DFT results

amorphous SiO2 after drying, with exposed, strained Si and a free OH coverage of 1.4 per nm², reaction Mo(CO)6 → MoC6O6* (in which the surface's Si-O bond parts), surface cell area 1.45 nm² | r2SCAN+rVV10 (remark: one patch of a glass that a learned potential made; the slab has a lower form) | Bader partial charge on the reacting Si atom in the transition-state structure: 3.34 e | Bader partial charge on the reacting C atom in the transition-state structure: 0.89 e